Computed values

trigonal ZrSe2O6 (P-3m1), (0001)-plane biaxial strain: +3% by MACE-MPA-0+D3(BJ) (machine-learned potential) → strain energy 14.95 meV atom⁻¹, average in-plane normal stress (+ tensile, − compressive) 4.906 GPa
rhombohedral C4F6 (R-3m), (0001)-plane biaxial strain: +3% by r2SCAN+D3(BJ) → strain energy 1.062 meV atom⁻¹, average in-plane normal stress (+ tensile, − compressive) 0.374 GPa
tetragonal CsMg4SbAs2 (P4/mmm), +2% (100) biaxial strain, out-of-plane dimension fixed by DFT (PBEsol) → strain energy 3.759 meV atom⁻¹, average in-plane normal stress (+ tensile, − compressive) 1.176 GPa
monoclinic Al2B4As3PSb2 (Cm), +3% [010] uniaxial strain by DFT (PBEsol) → strain energy 8.137 meV atom⁻¹, σ (uniaxial, tension positive) 4.793 GPa
orthorhombic YScTi2V2Ir4 (C222), -4.5% (001) biaxial strain, out-of-plane dimension fixed by MACE-MPA-0 (machine-learned potential) (remark: doubtful: it relaxed to a cell whose proportions differ from the given one's by over 8%) → strain energy 84.86 meV atom⁻¹, average in-plane normal stress (+ tensile, − compressive) -18.28 GPa
trigonal Si3GeSn2 (P3m1), (0001)-plane biaxial strain: -2% by PET-OMat-S (machine-learned potential) → strain energy 7.096 meV atom⁻¹, average in-plane normal stress (+ tensile, − compressive) -2.152 GPa
cubic Li2PtH6 (Fm-3m), +2% uniaxial deformation along [110], cell otherwise fixed by DFT (PBEsol) → strain energy 0.467 meV atom⁻¹, σ (uniaxial, tension positive) 1.352 GPa
monoclinic La5Nb2O12 (C2/m), +1.5% [100] uniaxial strain by MACE-MPA-0 (machine-learned potential) → strain energy 1.583 meV atom⁻¹, σ (uniaxial, tension positive) 2.175 GPa
Hg2Cd3Se4Te (Imm2), +2% biaxial strain in the (100) plane, other dimensions held by r2SCAN meta-GGA → strain energy 7.363 meV atom⁻¹, average in-plane normal stress (+ tensile, − compressive) 2.013 GPa
rhombohedral Ga3AlAs3Sb (R3m), +2.4% (0001) biaxial strain, out-of-plane dimension fixed by r2SCAN meta-GGA → strain energy 13.56 meV atom⁻¹, average in-plane normal stress (+ tensile, − compressive) 3.608 GPa
NaAgZnSnS4 (I-4), +1% biaxial strain in the (100) plane by PET-OMAD-S (machine-learned potential) → strain energy 0.594 meV atom⁻¹, average in-plane normal stress (+ tensile, − compressive) 0.408 GPa
orthorhombic Co4Ni (Immm), (100)-plane biaxial strain: +2% by PET-OMat-S (machine-learned potential) → strain energy 10.22 meV atom⁻¹, average in-plane normal stress (+ tensile, − compressive) 7.391 GPa
VMn2Ge (P4/mmm), +2.4% biaxial strain in the (100) plane by MACE-MPA-0 (machine-learned potential) → strain energy 11.15 meV atom⁻¹, average in-plane normal stress (+ tensile, − compressive) 5.695 GPa
trigonal FeCu3C6N6 (P-31m), (11-20)-plane biaxial strain: -0.5% by PET-OMat-S (machine-learned potential) → strain energy 0.142 meV atom⁻¹, average in-plane normal stress (+ tensile, − compressive) -0.250 GPa
monoclinic La3Ni4Ga2 (C2/m), (100)-plane biaxial strain: +1.6% by MACE-MPA-0 (machine-learned potential) → strain energy 3.057 meV atom⁻¹, average in-plane normal stress (+ tensile, − compressive) 1.551 GPa
tetragonal Pb3CdSe4 (P4/mmm), +2% (100) biaxial strain, out-of-plane dimension fixed by r2SCAN-L → strain energy 7.717 meV atom⁻¹, average in-plane normal stress (+ tensile, − compressive) 2.090 GPa
hexagonal MnGa2Al6 (P-62m), +2% [0001] uniaxial strain by r2SCAN+rVV10 → strain energy 2.383 meV atom⁻¹, σ (uniaxial, tension positive) 2.256 GPa
CsPbBr3 (P4/mbm), -3% uniaxial strain along [100], other dimensions held by DFT (PBEsol) → strain energy 3.070 meV atom⁻¹, σ (uniaxial, tension positive) -0.818 GPa
MoRh3Al2 (P4/mmm), -0.75% uniaxial strain along [001] by r2SCAN meta-GGA → strain energy 0.607 meV atom⁻¹, σ (uniaxial, tension positive) -2.023 GPa
monoclinic Pb2HgS2Cl2 (C2/m), (001)-plane biaxial strain: +1% by SevenNet-l3i5 (machine-learned potential) → strain energy 0.772 meV atom⁻¹, average in-plane normal stress (+ tensile, − compressive) 0.375 GPa
dolomite CaMgC2O6, -0.8% [11-20] uniaxial strain by rev-vdW-DF2 → strain energy 0.313 meV atom⁻¹, σ (uniaxial, tension positive) -1.291 GPa
orthorhombic GeSi5 (C222), (001)-plane biaxial strain: +3% by SG4 → strain energy 17.23 meV atom⁻¹, average in-plane normal stress (+ tensile, − compressive) 4.370 GPa
rhombohedral Zr2IrRu3 (R-3m), (0001)-plane biaxial strain: +1.5% by PET-OMAD-S (machine-learned potential) → strain energy 7.935 meV atom⁻¹, average in-plane normal stress (+ tensile, − compressive) 5.000 GPa
In6WO12 (R-3), +0.8% biaxial strain in the (10-10) plane by DFT (PBEsol) → strain energy 1.032 meV atom⁻¹, average in-plane normal stress (+ tensile, − compressive) 1.883 GPa, harmonic average of the effective mass of holes over crystal directions 6.748 mₑ